First-principles data

Task: estimate the HSE06 on r2SCAN geometries result for an O atom (bonded to 3 In and 1 Zn; 2.98 Å from the defect) at an O vacancy holding one H (charge +1; as H on metal; the missing O was bonded to 4 Zn; nearest metals Zn at 2.0 Å, Zn at 2.0 Å, Zn at 2.0 Å, Zn at 3.0 Å and Zn at 3.4 Å) in amorphous In-Ga-Zn oxide (In:Ga:Zn = 1:1:4) (remark: such values missed their lab check; a learned potential made the glass).
Answer: C_Q(¹⁷O) 2.84 MHz